DFT results

ωB97M-V//ωB97X-D3(BJ) run on formation of the P(SiH₃)⁺/H⁻ ion pair (cation rearranged) in electron collisions with free PH(SiH₃) molecules (remark: not checked against measurements) finished: thermodynamic energy threshold E_thr at 0 K = 10.40 eV
r²SCAN-D4//ωB97X-D3(BJ) run on gas-phase dissociative ionization e⁻ + Ta(NtBu)(NMe2)2 → Ta(NtBu)(NMe2) + NMe2⁺ + 2 e⁻ (remark: not checked against measurements; a ground state's spin is unsure; the ion is taken intact, though it has a lower isomer) finished: thermodynamic energy threshold E_thr at 0 K = 12.54 eV
PBE0-D3(BJ)//ωB97X-D3(BJ) run on the gas-phase dissociative electron attachment e⁻ + tBu → CMe2 + CH3⁻, parent molecule: tert-butyl radical (remark: not checked against measurements; a ground state's spin is unsure) finished: thermodynamic energy threshold E_thr at 0 K = 4.29 eV
ωB97M-V//ωB97X-D3(BJ) run on gas-phase ion-pair formation e⁻ + AlCl2(OPh) → AlCl(OPh)⁺ + Cl⁻ + e⁻ (remark: not checked against measurements) finished: thermodynamic energy threshold E_thr at 0 K = 8.83 eV
PBE0-D3(BJ)//ωB97X-D3(BJ) run on gas-phase dissociative electron attachment e⁻ + Rh(MeCp)(CO) → Rh(MeCp)⁻ + CO (remark: not checked against measurements; a ground state's spin is unsure) finished: thermodynamic energy threshold E_thr at 0 K = 1.50 eV
B2GP-PLYP-D3(BJ)//ωB97X-D3(BJ) run on electron-attachment-induced cleavage of vapor-phase GaH₂F into neutral GaH₂ and the atomic fluorine anion (remark: not checked against measurements) finished: thermodynamic energy threshold E_thr at 0 K = 2.34 eV
B2GP-PLYP-D3(BJ)//ωB97X-D3(BJ) run on formation of the CHFCl⁺/Br⁻ ion pair in electron collisions with free CHFClBr molecules (remark: not checked against measurements) finished: thermodynamic energy threshold E_thr at 0 K = 7.83 eV
ωB97M-V//ωB97X-D3(BJ) run on the gas-phase dissociative electron attachment e⁻ + SrBr2 → SrBr + Br⁻ (remark: not checked against measurements) finished: thermodynamic energy threshold E_thr at 0 K = 1.10 eV
r²SCAN-D4//ωB97X-D3(BJ) run on appearance of Br⁺ from gaseous RuO₂Br under electron impact (co-products: RuO₂ + 2 e⁻) (remark: not checked against measurements) finished: thermodynamic energy threshold E_thr at 0 K = 15.22 eV
B2GP-PLYP-D3(BJ)//ωB97X-D3(BJ) run on gas-phase dissociative electron attachment e⁻ + MoO2(NMe2) → MoO(NMe2) + O⁻ (remark: not checked against measurements) finished: thermodynamic energy threshold E_thr at 0 K = 5.51 eV
CCSD(T)//ωB97X-D3(BJ) run on formation of the OH⁺ fragment ion via e⁻ + Ge(OH) → Ge + OH⁺ + 2e⁻ in the gas phase (remark: not checked against measurements; an atom's spin-orbit lowering may be too small) finished: thermodynamic energy threshold E_thr at 0 K = 17.13 eV
PBE0-D3(BJ)//ωB97X-D3(BJ) run on the gas-phase dissociative ionization e⁻ + Ti(NEt2)2 → Ti(NEt2) + NEt2⁺ (rearranged) + 2 e⁻ (remark: not checked against measurements; a ground state's spin is unsure) finished: thermodynamic energy threshold E_thr at 0 K = 8.59 eV